DFT results

Task: estimate the DFT (r2SCAN) result for NdZnAsO (P4/nmm, #129).
Answer: density of states within about 0.2 eV of the Fermi level 1.648 states/eV per atom, spin polarisation near the Fermi level 94.40 % and largest spin moment on one atom 2.783 μB

Q: What does DFT (PBEsol) give for Sr$_2$MgSb$_2$ (Cmc2$_1$, #36)?
A: The volume is 33.0 Å³ per atom.

Q: What does DFT (r2SCAN) give for a Bi atom occupying a Se lattice site (site 2 of 2) in Cu$_2$CdSnSSe$_3$ (Cm, #8) (substitution level 1/12)?
A: The substitution energy is 1.97 eV.

Task: estimate the HSEsol result for the (010) surface of In$_2$B$_2$As$_3$Sb (Cm, #8) (t$_{film}$ = 9.3 Å).
Answer: calculated smallest direct gap 0.911 eV